DFT results

[GGA-PBEsol] pyroxene-type BiGaO3, +1.5% biaxial strain in the (010) plane, other dimensions held: calculated lowest direct band-gap energy E_dir = 1.885 eV
[evGW0@PBEsol] rhombohedral Ba2TlIO6 in R-3, No. 148: calculated lowest direct band-gap energy E_dir = 4.530 eV